First-principles data

In2SnF6 [C2/m] / RS-DDH / onset energy of strong light absorption (abs. coeff. 10/μm) 3.937 eV / optical reflectivity at a wavelength of 589 nm 9.369 % / n at 589 nm 1.882 / optical extinction coefficient at a wavelength of 589 nm 0.000 / n at 193 nm 1.302 / optical extinction coefficient at a wavelength of 193 nm 0.584
Ba2AgLiTe2F2 [P-4m2], +2.25% shear strain between [001] and [100] / GW (G0W0 from HSE06) / onset energy of strong light absorption (abs. coeff. 10/μm) 4.150 eV / optical reflectivity at a wavelength of 589 nm 15.31 % / n at 589 nm 2.286 / optical extinction coefficient at a wavelength of 589 nm 0.000 / n at 193 nm 2.046 / optical extinction coefficient at a wavelength of 193 nm 2.151
NaZrPO5 [C2/c, No. 15], +1.2% (001) biaxial strain / GGA-PBEsol / onset energy of strong light absorption (abs. coeff. 10/μm) 4.667 eV / optical reflectivity at a wavelength of 589 nm 9.921 % / n at 589 nm 1.920 / optical extinction coefficient at a wavelength of 589 nm 0.000 / n at 193 nm 1.683 / optical extinction coefficient at a wavelength of 193 nm 0.661
SnGe2SiSe8 [P-4, No. 81] / r²SCAN / onset energy of strong light absorption (abs. coeff. 10/μm) 2.466 eV / optical reflectivity at a wavelength of 589 nm 26.66 % / n at 589 nm 3.135 / optical extinction coefficient at a wavelength of 589 nm 0.022 / n at 193 nm 1.919 / optical extinction coefficient at a wavelength of 193 nm 1.874
AuNCO [Pm, No. 6], same cell size and shape as AgNCO / HSE / onset energy of strong light absorption (abs. coeff. 10/μm) 1.772 eV / optical reflectivity at a wavelength of 589 nm 29.85 % / n at 589 nm 3.187 / optical extinction coefficient at a wavelength of 589 nm 0.801 / n at 193 nm 1.857 / optical extinction coefficient at a wavelength of 193 nm 1.868
monoclinic Ba2BiTaO6, under uniaxial strain of -0.75% in the [001] direction / HSE / onset energy of strong light absorption (abs. coeff. 10/μm) 4.302 eV / optical reflectivity at a wavelength of 589 nm 13.79 % / n at 589 nm 2.181 / optical extinction coefficient at a wavelength of 589 nm 0.000 / n at 193 nm 2.677 / optical extinction coefficient at a wavelength of 193 nm 1.094
Cs4NaLiB2P4 [Cm, No. 8] / v2-sregTM / onset energy of strong light absorption (abs. coeff. 10/μm) 2.228 eV / optical reflectivity at a wavelength of 589 nm 27.39 % / n at 589 nm 3.188 / optical extinction coefficient at a wavelength of 589 nm 0.159 / n at 193 nm 1.697 / optical extinction coefficient at a wavelength of 193 nm 1.159
B20 RuGe, under uniaxial strain of -0.75% in the [001] direction / r2SCAN0 (remark: doubtful) / onset energy of strong light absorption (abs. coeff. 10/μm) 1.353 eV / optical reflectivity at a wavelength of 589 nm 46.35 % / n at 589 nm 4.832 / optical extinction coefficient at a wavelength of 589 nm 1.418 / n at 193 nm 2.729 / optical extinction coefficient at a wavelength of 193 nm 2.196